DFT results

Formula  System  Theory  Remark  Result
reaction CoCp2* → Co(Cp)* + (Cp)* on Co/Si-terminated CoSi(100) precovered with 1.9 (Cp) per nm²  slab area 1.56 × 10⁻¹⁴ cm² per cell  rev-vdW-DF2  a lower path may have been missed; DFT didn't follow the whole path  length of the breaking Co-C bond in the transition state 2.23 Å; magnitude of the imaginary frequency at the transition state in the rigid-slab approximation 182 1/cm; q_Bader(ads) at the TS -0.48 e; zero-point vibrational energy correction to the forward reaction barrier -0.09 eV
Al_Si + H near the 4H-SiC/SiO2 interface (polar faces)  in the 4H-SiC, 3.2 Å away from interface 1 with SiO2, Si face (0001)  r²SCAN  one site in one model; not checked against measurements  binding energy (bound if positive) versus interstitial H at a depth of 7.0 Å in 4H-SiC, Fermi energy at the VBM of 4H-SiC 1.39 eV; Eb (positive = bound) vs. H_i at 7.0 Å depth in 4H-SiC, EF = (EV + EC)/2 of 4H-SiC 1.39 eV; binding energy (positive if bound) relative to interstitial H 7.0 Å into the 4H-SiC, Fermi level at the CBM of 4H-SiC -1.02 eV
Cu diffusion along the coincidence interface of Ru(0001) with β-Si3N4(0001)  matched at 25:3 surface cells, rotated by 30°, Si3N4 strained by 2.6% and 2.6%  r²SCAN  this method missed its lab check; an idealized interface  ΔE_sub of Cu relative to the most stable Cu state there 0.00 eV; relative energy of the substitutional Cu–vacancy pair on Ru sites, referenced to the most stable Cu state there 1.07 eV; energy difference between the Cu interstitial or interstitialcy and the most stable state of Cu there 0.93 eV
Ge(001) 2×1 surface without co-adsorbates  reaction SiCl3* → SiCl2* + Cl* (decomposition of an adsorbed fragment; the group's Cl moves to a surface Ge atom that is bonded to its site, and its Si atom bonds to a surface Ge atom that is bonded to its site) at neighbouring atoms of two dimers in one row (Ge-SiCl3 and Ge-Cl), slab model with a 2.56 nm² lateral cell  r2SCAN+rVV10  a state with two lone dangling bonds may have a lower, spin-polarized form  bond distance of the new Cl-Ge bond in the product state 2.21 Å; bond distance of the new Si-Ge bond in the product state 2.40 Å